Simulation summary

compound & system & theory & remark & energy relative to the polar form [meV per 4-atom cell] \\
\hline
monolayer Sn2SSe in the SnS structure, Sn and S on top, Sn and Se at the bottom & in a form with no polar shift, on the polar form's lattice & PBEsol & not checked against measurements & 14.28 \\
ML GeS (structure type: SnS) & at +4% biaxial strain, in a form that is relaxed from a start with the two planes slid opposite ways, and the metals close together between the chalcogens, on the polar form's lattice & r2SCAN & not checked against measurements & 28.89 \\
an SnS-type monolayer of PbSnSeTe (Sn and Se above, Pb and Te below) & in a form with no polar shift, on the polar form's lattice & HSE06 on r²SCAN+rVV10 geometries & not checked against measurements & 121.60 \\
SnS-type PbSnSSe monolayer in which Sn and S sit on the upper side and Pb and Se on the lower side & in a form with the polar displacement turned along the zigzag axis, on the polar form's lattice & r2SCAN & not checked against measurements & 87.32 \\